r²SCAN+rVV10//rev-vdW-DF2 run on HCOO(ads) on Ir(111) (1.9 CH3C5H4/nm² preadsorbed), supercell area of 1.61 nm² (remark: the same calculation in rev-vdW-DF2 missed its lab check on clean surfaces) finished: energy of formation from H2O(g), CH4(g) and H2(g) = 1.18 eV